bare TiN(100), reaction [C3H7O]* + Ru(tmm)(CO)3 → [C3H7O]Ru(tmm)(CO)2* + CO (Ru(tmm)(CO)3 = tricarbonyl(trimethylenemethane)ruthenium) at a full inhibitor layer of isopropanol (bound by iPrOH → C3H7O* + ½ H2; 5.0 per nm²), less one molecule per cell,, 1.78 nm² cell by r2SCAN+rVV10 (remark: not checked against measurements; from a constrained structure, not a true saddle; its electronic state is in doubt; other bonds change too) => activation barrier from the adsorbed state 3.54 eV
bare W(110), reaction C3H4F3S* → C3H4F3* + S* at a full inhibitor layer of CF3C2H4SH (bound by CF3C2H4SH → C3H4SF3* + ½ H2; 6.1 per nm²), 1.48 nm² cell by optB88-vdW//r2SCAN+rVV10 (remark: r2SCAN+rVV10 missed its lab check on layers' densities and losses; the top and products are at different molecules of the layer) => Ea 0.55 eV